## HfCu2 (P6/mmm)
HSE03 results
electronic density of states near the Fermi level (within about 0.2 eV): 0.366 states/eV per atom
average electron speed at the Fermi level: 5.308 10⁵ m/s